formula, space group, case, functional, remark, result
interstitial Sc atom in organosilicate glass (SiCOH) with one methyl per three Si atoms, -, "charge +1, mean over cells' lowest sites", r2SCAN, the glass is a bond-switching model, net Bader charge of Sc 2.05 e; net magnetic moment (spin) 0.0 μB
surface-hydroxylated m-HfO2(-111) (2.3 OH_t and 2.3 OH_br per nm²), -, "surface Hf atom (bonded to H and 6 O; 2.1 Å below the adsorbate-free surface's top heavy atom) beside intact adsorbed AlHMe2, coverage 0.76 per nm²", r²SCAN on r²SCAN+rVV10 geometries, a bond of the surface opens, Bader atomic charge q(Hf) in the electronic ground state 2.58 e; Bader charge of Hf with the core hole (hole charge included) 2.69 e
TiB2, P6/mmm, Os on B's site, RPBE on r²SCAN geometries, not checked against measurements; may not be converged with the cell's size, solution energy of Os relative to bulk Os and bulk B 7.88 eV
wurtzite aluminum nitride, P63mc, "substitutional carbon on the nitrogen site neighboring substitutional lithium on the aluminum site, charge 0, spin 1/2, about Cs symmetry, nucleus: N with 1 C at 1.55 Å and 3 Al at 1.87 to 2.04 Å, 1.55 Å from the atom with the most spin", HSE06, this charge is never the stable one, a_iso(¹⁴N) 0.87 MHz; ¹⁴N anisotropic hyperfine constant b (A∥ = a + 2b) 4.98 MHz; e²Qq/h (¹⁴N) 3.75 MHz; asymmetry parameter η 0.48; net unpaired spin inside the atomic Voronoi polyhedron 0.087 electrons; Ns↑ − Ns↓ in the atom's PAW sphere 0.001 electrons